Calculated properties

compound & space group & theory & result \\
\hline
zinc-blende SiGe & F-43m & MACE-MPA-0 (machine-learned potential) & volume 21.7 Å³ per atom \\
Al$_4$As$_2$PSb & P-42m, #111 & r²SCAN+D4 & calculated widest gap near the Fermi level 0.969 eV; calculated gap between filled and empty levels 0.969 eV \\